Simulation summary

A substitutional Y impurity at the Si site in β-Si3N4 (space group P63/m) (charge -2, spin 1/2, about Cs symmetry, nucleus: N with 3 Si at 1.71 to 1.76 Å, 3.25 Å from the atom with the most spin) was studied in HSE (remark: this charge is never the stable one), where its ¹⁴N principal hyperfine coupling constant (smallest in magnitude) equals 47.4 MHz, its nitrogen-14 hyperfine interaction tensor eigenvalue with the middle absolute value equals 47.6 MHz, its largest-magnitude principal value of the ¹⁴N hyperfine tensor equals 53.6 MHz and its core-polarization contribution to the ¹⁴N isotropic hyperfine coupling constant equals -0.92 MHz.
Within harmonic transition-state theory on rev-vdW-DF2, CH2OH* dissociation to HCHO* and H* on C54-phase TiSi2(131) with mixed Si/Ti termination (indexed with a < b < c) (remark: this method missed its lab check on barriers) is found to have a decadic logarithm of the forward rate coefficient in s⁻¹ at 200 °C of 8.7, a decadic logarithm of the forward rate coefficient in s⁻¹ at 300 °C of 9.3, a decadic logarithm of the forward rate coefficient in s⁻¹ at 400 °C of 9.8 and a log10 k_b (s⁻¹ per site, unit coverages) at 300 °C of 2.9.
an excess Mo atom dissolved in P-doped SiO2 glass with P:Si of 1:8 (charge state 0, averaged over cells) was studied in HSE06 on r2SCAN geometries (remark: not checked against measurements; the glass is a bond-switching model; a lower path may be missing; an electronic state is unsure; a saddle is unconfirmed), where its migration energy barrier to a distance of 10 Å, referenced to the lowest site equals 3.67 eV.
Within HSE06-D3//r2SCAN+rVV10, atomic N adsorbed on hydroxylated β-Ga2O3(010), with 5.8 terminal OH and 5.8 bridging OH per nm² (coverage 0.73 per nm², reacted: NOH (with OH from the surface, on Ga)) (remark: not checked against measurements; other products may be lower) is found to have an energy of reactive adsorption from the gas phase, negative for exothermic adsorption of -1.77 eV.
Within harmonic transition-state theory on rev-vdW-DF2, the dissociation of adsorbed RuO(C6H6) into adsorbed Ru(C6H6) and O on Ru(0001) (remark: this method missed its lab check on barriers) is found to have a decadic logarithm of the forward rate coefficient in s⁻¹ at 200 °C of 9.7, a decadic logarithm of the forward rate coefficient in s⁻¹ at 300 °C of 10.4, a decadic logarithm of the forward rate coefficient in s⁻¹ at 400 °C of 10.9 and a log10 k_b (s⁻¹ per site, unit coverages) at 300 °C of 5.5.
Within a mean-field microkinetic model on r2SCAN+rVV10//rev-vdW-DF2 (worse than guessing on published processes), thermal ALD of Ni2Si on Ni-terminated δ-Ni2Si(100) (axes b < a < c) from Ni(dmap)2, then Si2Cl6, then H2 (doses: 10 Pa for 2 s then 100 Pa for 10 s then 100 Pa for 10 s, with 5 s purges, dmap: 1-dimethylamino-2-propoxide) (remark: this model missed its lab check; growth from the precursor alone may be false; the model has no sink for the precursor's carbon, so any that stays limits growth; some by-products' volatility is assumed; self-limited growth) is found to have a net GPC (Ni, 400 °C) of 4.9 atoms/nm² and a net GPC (Si, 400 °C) of 2.5 atoms/nm².
surface decomposition of SiH4* to SiH3* + H* on the Si termination of TaSi2(10-12) was studied in harmonic transition-state theory on optB88-vdW//rev-vdW-DF2 (remark: the same calculation in rev-vdW-DF2 missed its lab check on barriers), where its decadic logarithm of the forward rate coefficient in s⁻¹ at 200 °C equals 12.8, its decadic logarithm of the forward rate coefficient in s⁻¹ at 300 °C equals 12.9, its decadic logarithm of the forward rate coefficient in s⁻¹ at 400 °C equals 13.0, its log10 k_b (s⁻¹ per site, unit coverages) at 300 °C equals 8.3 and its log10 of the reactive sticking coefficient at 300 °C equals 0.0.
Within rev-vdW-DF2, the band of the N-H stretch of NH bonded to two Si (2 modes per cell) on a-Si2N2O surface (1.7 NH2 nm⁻², 3.4 OH nm⁻², 3.4 NH nm⁻²) (simulation cell of 1.2 nm²) (remark: one small patch, and a learned potential made the glass) is found to have a bond length averaged over the stretching bonds of 1.025 Å.
The reaction iPrOH → C3H7O* + H* (by C-H scission; iPrOH = isopropanol) on Cu(111) (clean surface) (supercell area of 0.88 nm²) was studied in RPBE//r2SCAN+rVV10 (remark: r2SCAN+rVV10 missed its lab check on barriers; a structure isn't fully relaxed), where its activation energy E_a referenced to the adsorbed state equals 1.50 eV and its apparent activation energy relative to the separated reactants equals 1.73 eV.
Within r2SCAN-D4//ωB97X-D3(BJ), the ionizing electron–AlCl3(CO) collision producing AlCl3 + CO⁺ + 2e in the gas phase (remark: not checked against measurements) is found to have a minimum energy thermochemically required for the reaction at 0 K of 14.40 eV.
A free-standing [100] nanowire (d = 1.29 nm) of cubic AlNi (space group Pm-3m) (modeled as a periodic Al16Ni16 cell of 32 atoms) was studied in PBEsol on rescaled r2SCAN geometries (remark: not checked against measurements), where its energy per atom relative to the bulk crystal at 0 K equals 0.521 eV per atom and its surface excess energy based on nominal area at 0 K equals 2.30 J/m².
Within r²SCAN, an O atom (bonded to 2 Ga and 1 Zn; 2.98 Å from the defect) at an O vacancy (charge 0; the missing O was bonded to 2 In and 1 Ga; nearest metals Ga at 1.4 Å, In at 1.7 Å, In at 2.3 Å, Ga at 3.3 Å and Zn at 3.8 Å) in low-density amorphous InGaZnO4 (4.75 g/cm³) (remark: such values missed their lab check; a learned potential made the glass) is found to have a ¹⁷O quadrupole coupling constant (C_Q) of 5.48 MHz and a quadrupolar asymmetry parameter η_Q of 0.46.
Within r2SCAN+rVV10, the reaction Sb (adatom) + P (top layer) → Sb (top layer) + P (adatom) (incorporation of an adatom) on bare InP(110) (simulation cell of area 1.47 nm²) (remark: includes a rearrangement of the surface; charges from the smooth valence density) is found to have a Bader charge of the Sb atom (in the top layer) of -0.36 e.
an MFM capacitor of tetragonal (P4mm) BaTiO3 (001) with its Ru-terminated RuAl(001) top and bottom electrodes shorted (abrupt interfaces, CsCl-type RuAl strained to match a single-domain, BaO-terminated film of 17 cation planes) was studied in r2SCAN+rVV10 (remark: this method missed its lab check; the electrode is strained by up to 5.9%; carriers spilled into the film in r2SCAN+rVV10, so barriers and fields reflect a pinned band edge, not the interface; includes any change in the interface's bonding), where its Δφ_Bn on switching P from pointing toward the electrode to pointing away from it equals 0.21 eV, its change in electron Schottky barrier height on polarization reversal, scaled to a thick film (P away from minus toward the electrode) equals 0.23 eV and its effective screening length of the electrodes equals 0.030 Å.
a t-Hf0.5Zr0.5O2 (001) slab in vacuum (P42/nmc, 5 cation layers) (orientation given in the axes of a 3.6 × 3.6 × 5.2 Å cell, Hf planes alternating with Zr planes, both faces clean) was studied in r2SCAN+rVV10 (remark: this method missed its lab check), where its percent change in the distance between cation planes 1 and 2 with respect to the bulk (counting inward from each surface and averaging the two) equals 1.9 % and its percent change in the distance between cation planes 2 and 3 with respect to the bulk (counting inward from each surface and averaging the two) equals 1.1 %.
The band of the umbrella of CH3 bonded to N (4 modes per cell) at the reacting site before the step O-Hf(C5H5)(NMe2)2* → O-HfH(C5H5)(NMe2)* + MeN=CH2 (earlier: HfCp(NMe2)3 binds at O-H and loses NMe2 as HNMe2) on hydroxylated (101) face of α-cristobalite SiO2 with 4.9 OH nm⁻² present as single silanols (simulation cell of 1.6 nm²) was studied in rev-vdW-DF2 (remark: such values missed their lab check in r2SCAN+rVV10), where its intensity-weighted ⟨ν̃_harm⟩ equals 1405 cm⁻¹.
Within r2SCAN-D4/SMD//B3LYP-D4, the aqueous oxidation of the Si-H bond of Si(BH3⁻)(SiH3)(OH)-H (a cluster model of silicon with boron) by peracetic acid (3 further explicit waters, etchant at 1 mol/L, one-step oxidation) (remark: this method missed its lab check; B3LYP-D4 and ωB97M-V disagree, so the saddle may be misplaced) is found to have a maximum Gibbs energy rise from the reactants or any minimum to a later transition state at 25 °C of 45.9 kJ/mol and a log10 of the pseudo-first-order Eyring rate constant per bond in s⁻¹ at 25 °C and 1 mol/L etchant of 4.8.
Within r2SCAN-D4//ωB97X-D3(BJ), the gas-phase dissociative ionization e⁻ + SiH2(thf) → SiH(thf) + H⁺ + 2 e⁻ (thf: tetrahydrofuran) (remark: not checked against measurements) is found to have a minimum energy thermochemically required for the reaction at 0 K of 16.77 eV.
Within spin-polarized r2SCAN+rVV10 on geometries relaxed without spin, an MFM capacitor of tetragonal (P4mm) BaTiO3 (001) with its Co-terminated CoAl(001) top and bottom electrodes shorted (16 cation planes thick, ending in TiO2 below and BaO above, CsCl-type CoAl strained to fit the film, abrupt single-domain model) (remark: not checked against measurements) is found to have an energy asymmetry between the polar states, E(P_up) − E(P_down) of 0.10 J/m².
Within r2SCAN+rVV10, a surface Ir atom (bonded to 9 Ir, and to O of the adsorbate; 1.2 Å below the adsorbate-free surface's top heavy atom) beside intact adsorbed acetone on Ir(111), with a quarter layer of O in fcc hollows (2×2) (coverage 0.98 per nm²) is found to have a minimum Ir–Ir bond length of 2.72 Å, a longest Ir-Ir bond distance of 2.74 Å and an Ir–O bond length to the adsorbate of 2.12 Å.
Within B2GP-PLYP-D3(BJ)//ωB97X-D3(BJ), the gas-phase ion-pair dissociation e⁻ + CH2FCHF → C2H3F⁺ + F⁻ + e⁻ (parent molecule: 1,2-difluoroethyl radical) (remark: not checked against measurements) is found to have a minimum energy thermochemically required for the reaction at 0 K of 8.72 eV.
Within r2SCAN with HSE06 band edges, a substitutional Hf impurity at the Al site in zinc-blende AlAs (space group F-43m) (best-case growth conditions for incorporation, μ_Hf = -1.23 eV and μ_Al = -0.18 eV with the elemental standard states as zero) (remark: not checked against measurements) is found to have a formation energy at the VBM for charge state +1 of 0.75 eV, a formation energy at the VBM for charge state -1 of 5.03 eV and a formation energy ΔE_f with the Fermi level at the center of the bandgap of 1.80 eV.
TS1 (aqueous Ge–Si cleavage by OH⁻, Ge(GeH3)(SiH3)(OH)-SiH3 cluster model of SiGe) (3 further explicit waters, etchant at 1 mol/L, associative path; at this point: Ge-O forms and H transfer) was studied in ωB97M-V/SMD//B3LYP-D4, where its WBI(Ge–Si_leaving) equals 0.96, its IAO atomic charge at the Ge centre equals 0.37 e, its IAO charge q(Si) of the leaving atom equals 0.43 e and its Ge-O Wiberg bond order (forming bond) equals 0.10.
SiOC(CH3)(CHC(CH3)(O)) adsorbed on Si-terminated CoSi2(111) was studied in RPBE//rev-vdW-DF2 (remark: the same calculation in rev-vdW-DF2 missed its lab check), where its ΔE_form (ref. CH4(g), H2O(g), SiH4(g), H2(g)) equals 5.70 eV.